Computed values

According to RPBE on r²SCAN geometries, Si-for-W substitution in amorphous WSi2 (averaged over sites) (remark: not checked against measurements; a learned potential made the glass; the glass settled further at some sites; sites were chosen for an easy hop of the host's atom) has a hopping barrier to a neighbouring vacant W site of 0.91 eV.
According to LAK on r²SCAN geometries, a Zn atom (bonded to 4 O at 1.96 to 2.09 Å) in amorphous In-Zn mixed oxide with a molar In-to-Zn ratio of 1:2 (melt-quench model no. 1, without defects) (remark: such values missed their lab check; a learned potential made the glass) has a ⁶⁷Zn quadrupolar coupling constant C_Q of 17.1 MHz.
At the r²SCAN+rVV10 level, wurtzite Al0.67Sc0.33N in which Be replaces 4.17% of the cations and O replaces 4.17% of the anions (cell relaxed to zero stress, single Al30Sc16Be2N46O2 SQS, all units switched together via the layered hexagonal phase) (remark: not checked against measurements) shows a ΔEsw (switching barrier) of 91.3 meV per formula unit, an energy of the switched state relative to the initial state, with the dopant sites unchanged of 1.8 meV per formula unit and a half the switched polarization along c of 108.8 μC/cm².
At the ωB97M-V//r²SCAN+rVV10 level, atomic Cl adsorbed on fluorinated α-Al2O3(1-102), with 8.2 terminal F and 8.2 bridging F per nm² (adsorbate density 0.82 nm^-2) (remark: not checked against measurements; the surface is metastable, as it has a lower form; a bond of the surface opens) shows an adsorption energy E_ads (negative = exothermic) of -0.57 eV and an adsorption energy referenced to half a gas-phase Cl2 molecule of 0.68 eV.
According to DFT-HSE06, an O vacancy near the interface of Hf0.5Zr0.5O2/SiO2 on the Si(001) substrate (0.8 Å into the amorphous SiO2 from interface 3, the second interface of SiO2 with Hf0.5Zr0.5O2, at a site bonded to 1 Hf + 1 Si + 1 Zr) (remark: one site in one model; one charge is only metastable; the defect moves or rebonds away from this site; not converged with the cell's size; this method missed its lab check) has a (+2/0) charge transition level above the Si VBM of -0.12 eV, an EC − Et (+2/0, Si) of 1.25 eV, an ε(+2/0) − E_VBM, a-Hf0.5Zr0.5O2 of 3.17 eV, a (+2/0) charge transition level below the CBM of amorphous Hf0.5Zr0.5O2 of 2.14 eV, an ε(+2/0) − E_VBM, a-SiO2 of 3.73 eV and a (+2/0) charge transition level below the CBM of amorphous SiO2 of 3.75 eV.
At the DFT-r2SCAN level, Si_Ru-V_Ru pair in Ru2Si (space group Pnma) (remark: not checked against measurements) shows an Eb for Ru vacancy and Si on Ru's site (positive if bound) of 0.32 eV.
According to CCSD(T)//ωB97X-D3(BJ), the gas-phase EI fragmentation pathway TaF3(OH) + e⁻ → [TaF3]⁺ + OH + 2e⁻ (remark: not checked against measurements) has a reaction threshold energy from thermochemistry at 0 K of 12.91 eV.
At the ωB97X-D3(BJ) level, gaseous Ir(C2H5)Cl2 (remark: a species has a lower, rearranged form) shows a permanent dipole moment of 1.78 D.